DFT results

O at the Σ13 (431)[1̄11] STGB in bcc Mo, solute coverage of one atom per 1.01 nm²
functional: PBEsol
remark: the same calculation in r2SCAN missed its lab check
segregation energy from an interstitial site in bulk Mo (negative if bound) (most stable site): -2.21 eV